Calculated properties

atomic F adsorbed on Al/Cu-terminated θ-CuAl2(101) was studied in rev-vdW-DF2, where its shortest bond from adsorbate F to surface Al equals 1.70 Å.